First-principles data

With GGA-PBE, we obtain for tetragonal EuNi₂GaSi (space group I4mm) (remark: doubtful) a near-Fermi-level density of states (DOS, window half-width ≈ 0.2 eV) of 1.255 states/eV per atom and a spin polarization near the Fermi level of 45.05 %.
Calculations on orthorhombic TaW₃Mo₂ (space group Amm2) with LDA yield a near-Fermi-level density of states (DOS, window half-width ≈ 0.2 eV) of 0.456 states/eV per atom.
With GGA-PBE, we obtain for Mo2RuCoSi2 (space group Pmmm) (+2.4% biaxial strain in the (001) plane, other dimensions held) a near-Fermi-level density of states (DOS, window half-width ≈ 0.2 eV) of 0.699 states/eV per atom, a strain-induced change in total energy of 23.16 meV/atom and an average in-plane stress (tensile positive) of 9.416 GPa.
Calculations on cubic LiNiGa₂ (space group Fm3̄m) (same cell size and shape as LiPtGa₂) with GGA-PBEsol yield a near-Fermi-level density of states (DOS, window half-width ≈ 0.2 eV) of 0.310 states/eV per atom, an average Fermi velocity of 8.250 10⁵ m/s and a maximum spin magnetic moment on a single atom of 0.000 μ_B.
With LDA, we obtain for CaCo2Ge2 (space group I4/mmm) a near-Fermi-level density of states (DOS, window half-width ≈ 0.2 eV) of 0.437 states/eV per atom.
With LDA, we obtain for LiAlPtSn (space group F-43m) a near-Fermi-level density of states (DOS, window half-width ≈ 0.2 eV) of 0.240 states/eV per atom, an average Fermi velocity of 6.818 10⁵ m/s, a Hill shear modulus of 20.57 GPa, a Hill-averaged Young's modulus of 58.20 GPa, a C11 of 127.2 GPa and a C12 of 107.1 GPa.
Calculations on tetragonal La₂CoSiO₆ (space group P4/mmm) with vdW-DF yield a near-Fermi-level density of states (DOS, window half-width ≈ 0.2 eV) of 0.215 states/eV per atom and a spin polarization near the Fermi level of -73.35 %.
Calculations on orthorhombic FePd₃B₂ (space group Fmm2) (same cell size and shape as FeNi₃B₂) with LDA yield a near-Fermi-level density of states (DOS, window half-width ≈ 0.2 eV) of 0.570 states/eV per atom, a spin polarization near the Fermi level of -19.76 % and a maximum spin magnetic moment on a single atom of 1.192 μ_B.
Calculations on orthorhombic ZrTa₃Si₄ (space group Pmm2) (pressure: 6 GPa) with GGA-PBEsol yield a near-Fermi-level density of states (DOS, window half-width ≈ 0.2 eV) of 0.415 states/eV per atom.
With GGA-PBEsol, we obtain for hexagonal Cu₂Si (space group P6₃/mmc) (pressure: 6 GPa) a near-Fermi-level density of states (DOS, window half-width ≈ 0.2 eV) of 0.279 states/eV per atom.
Calculations on cubic MgLiSn (space group F4̄3m) (ε_[111] = +2%, uniaxial) with SCAN yield a near-Fermi-level density of states (DOS, window half-width ≈ 0.2 eV) of 0.413 states/eV per atom, an average Fermi velocity of 8.725 10⁵ m/s, a strain-induced change in total energy of 1.210 meV/atom and a uniaxial stress (tension positive) of 0.899 GPa.
With GGA-PBEsol, we obtain for fcc Pd a near-Fermi-level density of states (DOS, window half-width ≈ 0.2 eV) of 2.134 states/eV per atom and an average Fermi velocity of 2.932 10⁵ m/s.
Calculations on orthorhombic Nb₂VN₃ (space group Immm) (pressure: 4.5 GPa) with r²SCAN yield a near-Fermi-level density of states (DOS, window half-width ≈ 0.2 eV) of 0.388 states/eV per atom, a spin polarization near the Fermi level of 22.61 % and a maximum spin magnetic moment on a single atom of 1.844 μ_B.
Calculations on monoclinic MoReS₂Se₂ (space group Cm) ((100)-plane biaxial strain: +3%, cell clamped out of plane) with optB88-vdW yield a near-Fermi-level density of states (DOS, window half-width ≈ 0.2 eV) of 0.523 states/eV per atom.
With GGA-PBEsol, we obtain for cubic LaTiO₃ a near-Fermi-level density of states (DOS, window half-width ≈ 0.2 eV) of 0.385 states/eV per atom.
With GGA-PBE, we obtain for orthorhombic GaBNSb (space group Pmm2) (same cell size and shape as AlBNSb) a near-Fermi-level density of states (DOS, window half-width ≈ 0.2 eV) of 0.349 states/eV per atom and an average Fermi velocity of 6.452 10⁵ m/s.
Calculations on cubic ordered GaSb₀.₇₅P₀.₂₅ (space group P4̄3m) ((001) plane strained biaxially by -0.5%) with GGA-PBEsol yield a near-Fermi-level density of states (DOS, window half-width ≈ 0.2 eV) of 0.018 states/eV per atom, a strain-induced change in total energy of 0.583 meV/atom and an average in-plane stress (tensile positive) of -0.440 GPa.
With LDA, we obtain for CsCl-type NiGa ((110) plane strained biaxially by -1%) a near-Fermi-level density of states (DOS, window half-width ≈ 0.2 eV) of 0.401 states/eV per atom, an average Fermi velocity of 7.667 10⁵ m/s, a strain-induced change in total energy of 2.332 meV/atom and an average in-plane stress (tensile positive) of -3.231 GPa.
Calculations on hexagonal WN (space group P6₃mc) ((101̄0) plane strained biaxially by -2.4%) with GGA-PBEsol yield a near-Fermi-level density of states (DOS, window half-width ≈ 0.2 eV) of 0.620 states/eV per atom, an average Fermi velocity of 4.072 10⁵ m/s, a strain-induced change in total energy of 19.67 meV/atom and an average in-plane stress (tensile positive) of -10.75 GPa.
In experiments on MnPt3 (Pm-3m) at ambient pressure, the ordered moment is 3.6 μB (for Mn). Calculations on L12 MnPt₃ (pressure: 6 GPa) with LDA yield a near-Fermi-level density of states (DOS, window half-width ≈ 0.2 eV) of 0.903 states/eV per atom, an average Fermi velocity of 3.741 10⁵ m/s, a spin polarization near the Fermi level of 34.19 % and a maximum spin magnetic moment on a single atom of 3.626 μ_B.
When CrTe (P63/mmc) is measured, the ordered moment is 2.45 μB (NiAs type, for Cr). Calculations on NiAs-type CrTe (space group P63/mmc) with GGA-PBEsol yield a near-Fermi-level density of states (DOS, window half-width ≈ 0.2 eV) of 0.545 states/eV per atom, a spin polarization near the Fermi level of 45.61 % and a maximum spin magnetic moment on a single atom of 3.707 μ_B.
With r²SCAN, we obtain for Pt3NiAl4 (space group R3) (+0.5% biaxial strain in the (0001) plane) a near-Fermi-level density of states (DOS, window half-width ≈ 0.2 eV) of 0.182 states/eV per atom, a strain-induced change in total energy of 0.742 meV/atom and an average in-plane stress (tensile positive) of 1.633 GPa.
With PBE+SOC, we obtain for hexagonal TaPbSe₂ (space group P6̄m2) a near-Fermi-level density of states (DOS, window half-width ≈ 0.2 eV) of 0.431 states/eV per atom and an average Fermi velocity of 4.698 10⁵ m/s.
Calculations on orthorhombic WRe (space group Cmmm) ((100) plane strained biaxially by -2%) with r²SCAN yield a near-Fermi-level density of states (DOS, window half-width ≈ 0.2 eV) of 0.738 states/eV per atom, an average Fermi velocity of 7.695 10⁵ m/s, a strain-induced change in total energy of 20.06 meV/atom and an average in-plane stress (tensile positive) of -10.54 GPa.
With GGA-PBEsol, we obtain for orthorhombic CrNbS₄ (space group Cmmm) a near-Fermi-level density of states (DOS, window half-width ≈ 0.2 eV) of 0.504 states/eV per atom, a spin polarization near the Fermi level of 23.30 % and a maximum spin magnetic moment on a single atom of 2.051 μ_B.
With LDA, we obtain for orthorhombic Ag₂Cu₂Al (space group Immm) ((100) plane strained biaxially by +2.4%) a near-Fermi-level density of states (DOS, window half-width ≈ 0.2 eV) of 0.265 states/eV per atom.
Calculations on Ti3VCN3 (space group Amm2) with WC yield a near-Fermi-level density of states (DOS, window half-width ≈ 0.2 eV) of 0.429 states/eV per atom.
With r²SCAN, we obtain for orthorhombic AgCuAu₂Sn₂ (space group Immm) (ε_[001] = +1.5%, uniaxial) a near-Fermi-level density of states (DOS, window half-width ≈ 0.2 eV) of 0.340 states/eV per atom.
With LDA, we obtain for a sheet of TaSe2 a near-Fermi-level density of states (DOS, window half-width ≈ 0.2 eV) of 0.792 states/eV per atom.
With LDA, we obtain for orthorhombic TaNb₂C₃ (space group Immm) ((001) plane strained biaxially by -1%) a near-Fermi-level density of states (DOS, window half-width ≈ 0.2 eV) of 0.321 states/eV per atom, a strain-induced change in total energy of 4.764 meV/atom and an average in-plane stress (tensile positive) of -7.267 GPa.
Calculations on ZrPbH3 (space group Cmcm) with GGA-PBE yield a near-Fermi-level density of states (DOS, window half-width ≈ 0.2 eV) of 0.203 states/eV per atom.
Calculations on La3AlC (space group Pm-3m) (-3% biaxial strain in the (001) plane) with r²SCAN (remark: doubtful: the k-mesh, or the interpolation on it, may be too coarse) yield a near-Fermi-level density of states (DOS, window half-width ≈ 0.2 eV) of 0.622 states/eV per atom.